First-principles data

freestanding Hf₀.₅Zr₀.₅O₂ membrane with (101) faces and 6 cation layers, derived from the tetragonal P42/nmc polymorph, indexed on a 3.6 × 3.6 × 5.2 Å cell, Hf and Zr in alternate planes, with 2 H2O taken up on each face, doped with 1 Ge for Hf per 45 Å² cell, dopants in the second cation layer at the face with the higher vacuum level before doping
functional: r²SCAN+rVV10
remark: not checked against measurements
Ge dissolution energy from rutile-phase GeO₂, with monoclinic HfO₂ as by-product: -0.022 eV per Ge